First-principles data

- ZrPt [Cmcm], neutral Zr vacancy: r²SCAN vacancy-induced change in total magnetic moment 0.00 μ_B
- Sm2Mo2C3 (samarium molybdenum carbide) [P21/c], neutral vacant C site (Va(C)): r²SCAN (remark: 4f moments left out) vacancy-induced change in total magnetic moment 0.53 μ_B
- Cd4BeSe5 [I-4], neutral Se vacancy: HSE06 vacancy-induced change in total magnetic moment 0.00 μ_B
- ZrTi2N4 [Pnma], neutral N vacancy: r²SCAN vacancy-induced change in total magnetic moment 0.00 μ_B
- Ti2Sn3O10 (titanium tin oxide) [P-421m], neutral vacant O site (Va(O)): r²SCAN vacancy-induced change in total magnetic moment 0.00 μ_B
- Ba2Sc2O5 (barium scandium oxide) [Ima2], neutral vacant O site (Va(O)): r²SCAN vacancy-induced change in total magnetic moment 0.00 μ_B
- K2Ag4S3 (potassium silver sulfide) [C2/m], neutral vacant Ag site (Va(Ag)): r²SCAN vacancy-induced change in total magnetic moment 0.00 μ_B
- orthorhombic ZnSiN2, neutral vacant Zn site (Va(Zn)): r²SCAN vacancy-induced change in total magnetic moment 2 μ_B
- MoSe [P63/m], neutral Se vacancy: r²SCAN vacancy-induced change in total magnetic moment 0.00 μ_B
- VIr2 [I41/amd], neutral Ir vacancy: r²SCAN vacancy-induced change in total magnetic moment -0.52 μ_B
- bonaccordite (Ni2FeO2(BO3)), neutral vacant O site (Va(O)): r²SCAN+U vacancy-induced change in total magnetic moment -2 μ_B
- Sr2FeCrAsO3 [P4/nmm], neutral O vacancy: r²SCAN vacancy-induced change in total magnetic moment 0.15 μ_B
- intermetallic Sc2CoIn [P4/mmm], neutral vacant Sc site (Va(Sc)): r²SCAN vacancy-induced change in total magnetic moment 0.19 μ_B
- Pr3Pt3Sb4 (praseodymium platinum antimonide) [I-43d], neutral vacant Sb site (Va(Sb)): r²SCAN (remark: 4f moments left out) vacancy-induced change in total magnetic moment 0.00 μ_B
- Ba2CdSe3 [Pnma], neutral Se vacancy: r²SCAN+rVV10 vacancy-induced change in total magnetic moment 0.00 μ_B
- V2FeB2 (vanadium iron boride) [P4/mbm], neutral vacant Fe site (Va(Fe)): r²SCAN vacancy-induced change in total magnetic moment 2.69 μ_B
- AgBiTe2 (silver bismuth telluride) [R-3m], neutral vacant Ag site (Va(Ag)): r²SCAN+rVV10 vacancy-induced change in total magnetic moment 0.00 μ_B
- Zr7NbN8 [Fm-3m], neutral N vacancy: r²SCAN vacancy-induced change in total magnetic moment 0.00 μ_B
- Fe3NiN (iron nickel nitride) [Pm-3m], neutral vacant N site (Va(N)): r²SCAN vacancy-induced change in total magnetic moment 0.66 μ_B
- intermetallic LaRh3Ga2 [P6/mmm], neutral vacant Rh site (Va(Rh)): r²SCAN vacancy-induced change in total magnetic moment 0.00 μ_B
- Ti4CN3 [Pm-3m], neutral vacant Ti site (Va(Ti)): r²SCAN vacancy-induced change in total magnetic moment 0.00 μ_B
- MgIr2O6 (magnesium iridium oxide) [P42/mnm], neutral vacant O site (Va(O)): r²SCAN vacancy-induced change in total magnetic moment 0.01 μ_B
- ThHf4C5 (thorium hafnium carbide) [R-3m], neutral vacant C site (Va(C)): r²SCAN vacancy-induced change in total magnetic moment 0.00 μ_B
- Zn2Sn2SbP3 [C2], neutral vacant Zn site (Va(Zn)): r²SCAN+rVV10 vacancy-induced change in total magnetic moment 0.00 μ_B